r2SCAN+rVV10 run on SrAg₂SnSe₄ (I222) (remark: without LO-TO splitting) finished: highest-frequency Γ mode without LO–TO splitting = 240 cm⁻¹